DFT results

[B2GP-PLYP-D3(BJ)//ωB97X-D3(BJ)] ion-pair production in the gas phase (e + RhI(CO)₂ → Rh(CO)₂⁺ + I⁻ + e) (remark: not checked against measurements; a ground state's spin is unsure): 0 K thermochemical threshold energy = 7.74 eV
[rev-vdW-DF2] CH₂NH on Al-terminated θ-CuAl₂(001): smallest bond length between C of the adsorbate and Al of the surface = 2.03 Å, smallest bond length between N of the adsorbate and Al of the surface = 1.97 Å, C–H bond distance in the adsorbate = 1.10 Å, C–N bond distance in the adsorbate = 1.51 Å, N–H bond distance in the adsorbate = 1.03 Å
[B2GP-PLYP-D3(BJ)//ωB97X-D3(BJ)] gas-phase dissociative ionization e⁻ + Si(NMe2)3(OMe) → Si(NMe2)2(OMe)⁺ + NMe2 + 2 e⁻ (remark: not checked against measurements): 0 K thermochemical threshold energy = 9.47 eV
[PBE0-D3(BJ) on r2SCAN+rVV10 geometries] hydrogenated amorphous silicon-carbon alloy (a-SiC:H) with 42 at.% H (model composition Si₄₀C₄₄H₆₀), reaction Si-Si + HF → Si-F + H-Si of one molecule with one Si-Si bond, at one 2.49 Å bond picked for a low product, with the attacked Si bonded to 1 H, 2 C and 1 Si, and the leaving Si to 3 C and 1 Si at angles of 98°, 107° and 135° to the bond (remark: the same calculation in r2SCAN+rVV10 missed its lab check on reaction energies; the glass is a bond-switching model): energy of the product minus that of the free molecule plus the empty glass = -1.92 eV
[LAK ΔSCF on r2SCAN geometries] amorphous multicomponent oxide with In, Ga and Zn cations in a mole ratio of 1:1:4, O atom (of a hydroxyl; neighbours Zn at 2.16 Å (which has 5 O), In at 2.20 Å (6 O), In at 2.26 Å (6 O); H at 0.977 Å; 0.98 Å from the defect) at interstitial H (charge +1; as a hydroxyl; nearest metals Zn at 2.5 Å, Zn at 2.5 Å, In at 2.6 Å, Zn at 2.7 Å and In at 2.7 Å) (remark: a learned potential made the glass; includes a lasting rearrangement of the glass; without the cell's charged background, about 0.2 eV higher per unit of positive charge): O 1s XPS binding energy shift vs. the mean over O atoms in the defect-free film = 1.59 eV
[PBE0-D3(BJ)//ωB97X-D3(BJ)] the gas-phase dissociative electron attachment e⁻ + SiMe3(OCH2CF3) → SiMe2(OCH2CF3)⁻ + CH3 (remark: not checked against measurements): 0 K thermochemical threshold energy = 2.60 eV
[rev-vdW-DF2//r2SCAN+rVV10] NiSi(010) without adsorbates, in the Pnma convention that takes b as the shortest axis, reaction Ru(tmm)(CO)3 → Ru(tmm)(CO)2* + CO* (Ru(tmm)(CO)3 = tricarbonyl(trimethylenemethane)ruthenium) at a full inhibitor layer of aniline (bound by aniline → C6H6N* + H*; 2.7 per nm²), less one molecule per cell,, 1.13 nm² supercell (remark: not checked against measurements; other bonds change too; the slab has a lower form; the top may be a constrained point on the way into the layer): transition-state energy relative to the separated reactants = 0.19 eV, shift of the transition-state energy by the inhibitor, inhibited less uninhibited surface, each at its best site = 1.34 eV
[HSE06 hybrid DFT] substitutional chlorine impurity (Cl_O) in amorphous In-Ga-Zn-O of composition In:Ga:Zn = 1:2:1, O site with Zn–O = 1.99 Å, In–O = 2.16, 2.23 Å and Ga–O = 2.18 Å before defect formation (remark: a learned potential made the glass; not checked against measurements; one site in one model): reaction energy ΔE for V_O (charge 0) + ½Cl₂ → filled site (charge +1) with EF at the conduction band minimum (negative if favourable) = -1.55 eV, reaction energy ΔE for V_O (charge +2) + ½Cl₂ → filled site (charge +1) with EF at the conduction band minimum (negative if favourable) = -2.34 eV
[PBE0-D3(BJ)//ωB97X-D3(BJ)] WS⁺ + S + 2e⁻ channel in electron ionization of gaseous WS₂ (remark: not checked against measurements; a ground state's spin is unsure): 0 K thermochemical threshold energy = 12.68 eV
[scalar-relativistic ωB97M-V] single gas-phase pair of neutral Xe and Hg atoms, pair energy minus the sum of the isolated-atom energies, lowest state found (remark: not checked against measurements): interaction energy at a separation of 1.5 Å = 48.24 eV, interaction energy at a separation of 1.6 Å = 33.51 eV, interaction energy at a separation of 1.8 Å = 16.71 eV, interaction energy at a separation of 2 Å = 8.684 eV, interaction energy at a separation of 2.2 Å = 4.688 eV, interaction energy at a separation of 2.4 Å = 2.594 eV
[r2SCAN on r2SCAN+rVV10 geometries] free-standing HfO₂ slab (parent phase: tetragonal P42/nmc, orientation: (110), cation layers: 8), indices based on a 3.6 × 3.6 × 5.2 Å unit cell, bare surfaces (remark: not checked against measurements; it may have no barrier to the lower form; only metastable): surface energy per unit area (mean of both faces) = 1.86 J m⁻², energy with respect to the bulk monoclinic (P21/c) phase = 524.5 meV per cation, magnitude of the vacuum-level offset between the two faces = 0.01 eV
[r2SCAN+rVV10] EtOH adsorbed on α-cristobalite SiO2(101) with 4.9 Si-CH3 per nm², intact molecule, surface coverage 0.61 nm^-2 (remark: not checked against measurements): adsorption energy E_ads (negative = exothermic) = -0.43 eV